bare Cu(111) versus methylated amorphous SiO2 (a model of SiOCH), with 2.8 Si-CH3 and 1.4 OH per nm², initial uptake of RuO4 after the inhibitor acetic acid (100 Pa; a layer with a one-molecule gap in each cell wherever it stays, which leaves SiOCH with none), precursor at 10 Pa
functional: transition-state theory on optB88-vdW//r²SCAN+rVV10 (no better than guessing on published processes)
remark: r2SCAN+rVV10 missed its lab check on sticking probabilities; first steps on ideal surfaces, not a film's selectivity; one patch of a glass that a learned potential made; the slab may have a lower form; this approach missed its lab check on selectivity; uptake on Cu(111) is rough; uptake on SiOCH may be too low
log10 of the relative uptake rate on Cu(111) versus SiOCH at 150 °C: 12.0